Compound	Symmetry	Case	Functional	Surface energy [J/m^2]
rock-salt LaSe	-	(110) face, 8.5-Å-thick slab	LDA	1.1
Li2GaPTe	P4/mmm	(110) surface, 7.6 Å film	PET-OMAD-S (machine-learned potential)	0.4
AgCu2Ni	#119	(100) face, 7.4-Å-thick slab	EAM (force field)	1.3
AuPdSn2	#164	(11-20) face, 6.3-Å-thick slab	PBE	0.7